Within HSE06, interstitial O in amorphous In-Ga-Zn oxide (In:Ga:Zn = 3:1:1) (at a site where it rests at charge 0 as a peroxide ion, with O bonded to In at 2.26 Å, In at 2.29 Å, In at 2.31 Å, and O bonded to In at 2.27 Å, In at 2.28 Å) (remark: a learned potential made the glass; not checked against measurements, and a related check on crystals missed; a single hole may be bound too weakly; one site in one model) is found to have an effective correlation energy U of -0.40 eV.
a Ga vacancy near the interface of Al2O3 on GaN(0001) (interface 2: N-polar GaN(000-1) against Al2O3, site 4.2 Å into GaN with 4 N neighbours) was studied in HISS (remark: one site in one model; a broken-symmetry spin state; the same calculation in HSE06 missed its lab check), where its effective correlation energy U (charge 0) equals 0.54 eV.